formula & space group & functional & remark & result \\
\hline
HgZn7S6Te2 & P3m1 & DFT (PBEsol) & - & shear modulus (Hill average) 26.62 GPa; Young's modulus (Hill average) 70.29 GPa; elastic constant C11 100.6 GPa; elastic constant C12 49.87 GPa; elastic constant C13 40.50 GPa; elastic constant C33 125.0 GPa \\
BaSrZnAs2 & Cmc21 & PET-OMat-S (machine-learned potential) & - & shear modulus (Hill average) 21.12 GPa; Young's modulus (Hill average) 53.42 GPa; Poisson's ratio (Hill average) 0.265; longitudinal speed of sound in a polycrystal 3.656 km/s; transverse speed of sound in a polycrystal 2.069 km/s; elastic Debye temperature 221.4 K \\
AgLiHgSiS4 & I-4 & SevenNet-l3i5 (machine-learned potential) & - & shear modulus (Hill average) 15.63 GPa; Young's modulus (Hill average) 41.88 GPa; elastic constant C11 60.79 GPa; elastic constant C12 40.73 GPa; elastic constant C13 34.29 GPa; elastic constant C33 54.78 GPa \\
Zr2AgSi & P4/mmm & PET-MAD-S 1.6 (machine-learned potential) & - & shear modulus (Hill average) 24.32 GPa; Young's modulus (Hill average) 68.17 GPa; elastic constant C11 155.0 GPa; elastic constant C12 82.01 GPa; elastic constant C13 96.48 GPa; elastic constant C33 187.6 GPa \\
Cs2Ag2TiSe4 & C222 & MACE-MPA-0 (machine-learned potential) & - & shear modulus (Hill average) 10.77 GPa; Young's modulus (Hill average) 27.14 GPa; Poisson's ratio (Hill average) 0.260; longitudinal speed of sound in a polycrystal 2.621 km/s; transverse speed of sound in a polycrystal 1.492 km/s; elastic Debye temperature 155.1 K \\
SrSb3 & C2/m & MACE-MPA-0 (machine-learned potential) & - & shear modulus (Hill average) 11.48 GPa; Young's modulus (Hill average) 30.78 GPa; Poisson's ratio (Hill average) 0.341; longitudinal speed of sound in a polycrystal 2.963 km/s; transverse speed of sound in a polycrystal 1.457 km/s; elastic Debye temperature 149.2 K \\
Ti2VC3 & P-3m1 & PET-OMAD-S (machine-learned potential) & - & shear modulus (Hill average) 162.4 GPa; Young's modulus (Hill average) 400.6 GPa; elastic constant C11 460.0 GPa; elastic constant C12 132.5 GPa; elastic constant C13 158.2 GPa; elastic constant C33 433.4 GPa \\
RbSnH & Ama2 & PET-OMAD-S (machine-learned potential) & - & shear modulus (Hill average) 7.93 GPa; Young's modulus (Hill average) 19.85 GPa; Poisson's ratio (Hill average) 0.252; longitudinal speed of sound in a polycrystal 2.483 km/s; transverse speed of sound in a polycrystal 1.431 km/s; elastic Debye temperature 153.4 K \\
Y2ZnSi & Amm2 & PET-MAD-S 1.6 (machine-learned potential) & - & shear modulus (Hill average) 41.28 GPa; Young's modulus (Hill average) 102.0 GPa; Poisson's ratio (Hill average) 0.235; longitudinal speed of sound in a polycrystal 4.961 km/s; transverse speed of sound in a polycrystal 2.919 km/s; elastic Debye temperature 337.5 K \\
Zr2InAs & R3m & PET-OMAD-S (machine-learned potential) & - & shear modulus (Hill average) 43.18 GPa; Young's modulus (Hill average) 112.6 GPa; elastic constant C11 131.1 GPa; elastic constant C12 65.25 GPa; elastic constant C13 79.57 GPa; elastic constant C33 155.7 GPa \\
SrPdH2 & R-3m & PET-OMat-S (machine-learned potential) & - & shear modulus (Hill average) 11.20 GPa; Young's modulus (Hill average) 30.37 GPa; elastic constant C11 58.36 GPa; elastic constant C12 25.23 GPa; elastic constant C13 23.97 GPa; elastic constant C33 52.32 GPa \\
Cs2InGaSe4 & C2 & PET-MAD-S 1.6 (machine-learned potential) & - & shear modulus (Hill average) 7.38 GPa; Young's modulus (Hill average) 18.66 GPa; highest zone-centre vibration of the computed cell 263.3 cm⁻¹; energy of mixing from CsInSe2 and CsGaSe2 in the C2/c structure 5.340 meV/atom; Poisson's ratio (Hill average) 0.264; longitudinal speed of sound in a polycrystal 2.296 km/s \\
B5N4As & Imm2 & PET-OMat-S (machine-learned potential) & - & shear modulus (Hill average) 272.1 GPa; Young's modulus (Hill average) 616.9 GPa; Poisson's ratio (Hill average) 0.134; Vickers hardness (empirical estimate) 41.08 GPa; longitudinal speed of sound in a polycrystal 12.30 km/s; transverse speed of sound in a polycrystal 8.001 km/s \\
Hg4BeS4Se & R3m & MACE-MPA-0 (machine-learned potential) & - & shear modulus (Hill average) 17.05 GPa; Young's modulus (Hill average) 46.30 GPa; elastic constant C11 76.09 GPa; elastic constant C12 39.09 GPa; elastic constant C13 39.51 GPa; elastic constant C33 104.9 GPa \\
Pd3Ni3Ge2Si & P-62m & MACE-MPA-0 (machine-learned potential) & - & shear modulus (Hill average) 55.65 GPa; Young's modulus (Hill average) 149.7 GPa; elastic constant C11 235.1 GPa; elastic constant C12 115.9 GPa; elastic constant C13 139.2 GPa; elastic constant C33 190.4 GPa \\
Ba5Bi2OTe & P4/mmm & MACE-MPA-0 (machine-learned potential) & - & shear modulus (Hill average) 16.53 GPa; Young's modulus (Hill average) 41.85 GPa; elastic constant C11 56.11 GPa; elastic constant C12 18.84 GPa; elastic constant C13 15.52 GPa; elastic constant C33 55.85 GPa \\
Cd2HgS2Te & Imm2 & DFT (PBEsol) & - & shear modulus (Hill average) 15.60 GPa; Young's modulus (Hill average) 42.62 GPa; Poisson's ratio (Hill average) 0.366; longitudinal speed of sound in a polycrystal 3.461 km/s; transverse speed of sound in a polycrystal 1.591 km/s; elastic Debye temperature 176.3 K \\
CsAg2Bi & Pmmn & PET-MAD-S 1.6 (machine-learned potential) & - & shear modulus (Hill average) 8.49 GPa; Young's modulus (Hill average) 21.98 GPa; highest zone-centre vibration of the computed cell 159.7 cm⁻¹; Poisson's ratio (Hill average) 0.295; longitudinal speed of sound in a polycrystal 2.095 km/s; transverse speed of sound in a polycrystal 1.130 km/s \\
NaRbTa2S4 & P-3m1 & PET-MAD-S 1.6 (machine-learned potential) & - & shear modulus (Hill average) 47.50 GPa; Young's modulus (Hill average) 117.9 GPa; elastic constant C11 149.4 GPa; elastic constant C12 56.31 GPa; elastic constant C13 31.45 GPa; elastic constant C33 149.0 GPa \\
SrPdF6 & R-3 & DFT (PBEsol) & - & shear modulus (Hill average) 9.79 GPa; Young's modulus (Hill average) 22.75 GPa; elastic constant C11 20.85 GPa; elastic constant C12 -1.55 GPa; elastic constant C13 10.37 GPa \\
In3GaSb4 & P-4m2 & PET-OMat-S (machine-learned potential) & - & shear modulus (Hill average) 18.83 GPa; Young's modulus (Hill average) 48.55 GPa; elastic constant C11 66.91 GPa; elastic constant C12 17.36 GPa; elastic constant C13 30.28 GPa; elastic constant C33 55.60 GPa \\
BaFe2O6 & P-31m & DFT (PBEsol) & not the ground state & shear modulus (Hill average) 40.37 GPa; Young's modulus (Hill average) 107.5 GPa; elastic constant C11 194.1 GPa; elastic constant C12 90.72 GPa; elastic constant C13 68.02 GPa; elastic constant C33 138.6 GPa \\
PTaO4 & Amm2 & MACE-MPA-0+D3(BJ) (machine-learned potential) & - & shear modulus (Hill average) 33.83 GPa; Young's modulus (Hill average) 92.84 GPa; highest zone-centre vibration of the computed cell 1042 cm⁻¹; Poisson's ratio (Hill average) 0.372; longitudinal speed of sound in a polycrystal 6.020 km/s; transverse speed of sound in a polycrystal 2.716 km/s \\
Ta2W2Ru & I4/mmm & MACE-MPA-0 (machine-learned potential) & - & shear modulus (Hill average) 114.0 GPa; Young's modulus (Hill average) 303.0 GPa; elastic constant C11 446.0 GPa; elastic constant C12 208.3 GPa; elastic constant C13 221.5 GPa; elastic constant C33 460.6 GPa \\